Computed values

Q: What does rev-vdW-DF2//r2SCAN+rVV10 give for tricarbonyl(trimethylenemethane)ruthenium adsorbed on a full inhibitor layer of benzaldehyde (bound by benzaldehyde → benzaldehyde*; 2.2 per nm²) on bare TiN(100) (1.78 nm² cell) (remark: not checked against measurements; its electronic state is in doubt)?
A: The molecular adsorption energy, E(surface + molecule) − E(surface) − E(molecule) is -0.27 eV.

Task: estimate the HSE06-D3(BJ)//r2SCAN+rVV10 result for HfCl4 adsorbed on a full inhibitor layer of isopropanol (bound by iPrOH + OH* → C3H7O* + H2O; 5.0 per nm²) on amorphous HfO2 with 6.7 OH per nm² (1.19 nm² cell) (remark: not checked against measurements; one patch of a glass that a learned potential made).
Answer: molecular adsorption energy, E(surface + molecule) − E(surface) − E(molecule) -0.58 eV

Q: What does HSE06-D3(BJ)//r2SCAN+rVV10 give for MoCl5 adsorbed on a full inhibitor layer of 3-hexyne (bound by hexyne + H* → C6H11*; 2.8 per nm²), less one molecule per cell, on native cobalt oxide, modelled as wurtzite CoO(0001) with 5.7 bridging OH/nm² (1.40 nm² of surface per supercell) (remark: not checked against measurements; includes a rearrangement of the surface)?
A: The molecular adsorption energy, E(surface + molecule) − E(surface) − E(molecule) is -2.50 eV.

Task: estimate the r2SCAN+rVV10 result for bis(2,4-dimethylpentadienyl)ruthenium adsorbed on a full inhibitor layer of (dimethylamino)trimethylsilane (bound by SiMe3(NMe2) → SiC5H14N* + ½ H2; 1.9 per nm²) on clean (0001) facet of Ru (1.57 nm² of surface per supercell) (remark: not checked against measurements).
Answer: molecular adsorption energy, E(surface + molecule) − E(surface) − E(molecule) -0.70 eV

Task: estimate the rev-vdW-DF2//r2SCAN+rVV10 result for H2 adsorbed on a full inhibitor layer of butanoic acid (bound by nPrCOOH + OH* → C4H7O2* + H2O; 0.7 per nm²) on methylated amorphous SiO2 (a model of SiOCH), with 2.8 Si-CH3 and 1.4 OH per nm² (1.45 nm² cell) (remark: r2SCAN+rVV10 missed its lab check on layers' densities and losses; one patch of a glass that a learned potential made; the slab may have a lower form).
Answer: molecular adsorption energy, E(surface + molecule) − E(surface) − E(molecule) -0.11 eV

Q: What does r2SCAN+rVV10 give for HfCl4 adsorbed on a full inhibitor layer of aniline (bound by aniline → C6H6N* + ½ H2; 3.9 per nm²), less one molecule per cell, on bare cubic TaN(100), distorted (1.54 nm² cell) (remark: not checked against measurements; its electronic state is in doubt; the ideal slab's distortion is peculiar to this cell)?
A: The molecular adsorption energy, E(surface + molecule) − E(surface) − E(molecule) is -3.04 eV.

Task: estimate the optB88-vdW//r2SCAN+rVV10 result for bis(ethylcyclopentadienyl)ruthenium adsorbed on a full inhibitor layer of isopropanol (bound by iPrOH → C3H7O* + ½ H2; 3.4 per nm²), less one molecule per cell, on clean (111) facet of Cu (1.48 nm² of surface per supercell) (remark: not checked against measurements).
Answer: molecular adsorption energy, E(surface + molecule) − E(surface) − E(molecule) -1.14 eV

Task: estimate the rev-vdW-DF2//r2SCAN+rVV10 result for MoO2Br2 adsorbed on a full inhibitor layer of aniline (bound by aniline → C6H6N* + ½ H2; 2.7 per nm²) on bare W(110) (1.48 nm² cell) (remark: not checked against measurements).
Answer: molecular adsorption energy, E(surface + molecule) − E(surface) − E(molecule) -1.49 eV

Q: What does rev-vdW-DF2//r2SCAN+rVV10 give for H2 adsorbed on a full inhibitor layer of butanethiol (bound by BuSH → C4H9S* + ½ H2; 5.4 per nm²) on clean (111) facet of Pt (1.67 nm² of surface per supercell) (remark: r2SCAN+rVV10 missed its lab check on layers' densities and losses; the reference surface relaxed to a lower form)?
A: The molecular adsorption energy, E(surface + molecule) − E(surface) − E(molecule) is -0.04 eV.

Task: estimate the r2SCAN+rVV10 result for bis(ethylcyclopentadienyl)ruthenium adsorbed on a full inhibitor layer of (dimethylamino)trimethylsilane (bound by SiMe3(NMe2) + H* → SiC3H9* + C2H7N; 2.8 per nm²) on wurtzite ZnO(0001) surface hydroxylated with 5.6 OH/nm² at bridging sites (1.44 nm² of surface per supercell) (remark: not checked against measurements; the polar slab has an unscreened field).
Answer: molecular adsorption energy, E(surface + molecule) − E(surface) − E(molecule) -0.51 eV

Task: estimate the RPBE//r2SCAN+rVV10 result for H2 adsorbed on a full inhibitor layer of butylphosphonic acid (bound by BuPO3H2 → PC4H10O3* + H*; 3.8 per nm²) on clean C54-TiSi₂(001) surface (1.57 nm² of surface per supercell) (remark: r2SCAN+rVV10 missed its lab check on layers' densities and losses; the slab has a lower form).
Answer: molecular adsorption energy, E(surface + molecule) − E(surface) − E(molecule) 0.17 eV

Q: What does r2SCAN+rVV10 give for tricarbonyl(2,3-dimethylbutadiene)ruthenium adsorbed on clean NiAl(110) surface (0.92 nm² of surface per supercell) (remark: not checked against measurements; the adsorbed molecule has a nearly broken bond)?
A: The molecular adsorption energy, E(surface + molecule) − E(surface) − E(molecule) is -1.68 eV.

Task: estimate the HSE06-D3(BJ)//r2SCAN+rVV10 result for bis(cyclopentadienyl)nickel adsorbed on amorphous Si₃N₄ surface with 4.3 NH₂ nm⁻² and 4.3 NH nm⁻² (1.16 nm² of surface per supercell) (remark: not checked against measurements; one patch of a glass that a learned potential made; the slab has a lower form).
Answer: molecular adsorption energy, E(surface + molecule) − E(surface) − E(molecule) -0.77 eV

Q: What does rev-vdW-DF2//r2SCAN+rVV10 give for H2 adsorbed on disordered RuO2 layer on Ru(0001), with 3.8 OH per nm² (a model of ruthenium's native oxide), carrying the product of O-H* + Ru(tmm)(CO)3 → O-Ru(CO)3(tmm·H)* (1.57 nm² of surface per supercell) (remark: not checked against measurements; its electronic state is in doubt; one patch of a glass that a learned potential made; the reference surface relaxed to a lower form)?
A: The molecular adsorption energy, E(surface + molecule) − E(surface) − E(molecule) is -0.09 eV.

Q: What does rev-vdW-DF2//r2SCAN+rVV10 give for MoCl5 adsorbed on a full inhibitor layer of butanethiol (bound by BuSH + OH* → C4H9S* + H2O; 5.8 per nm²) on hydroxylated hexagonal La₂O₃(0001) slab with a surface OH concentration of 10.0 nm⁻² (1.20 nm² of surface per supercell) (remark: not checked against measurements; the slab has a lower form; the surface has many forms, and lower ones may exist)?
A: The molecular adsorption energy, E(surface + molecule) − E(surface) − E(molecule) is -0.47 eV.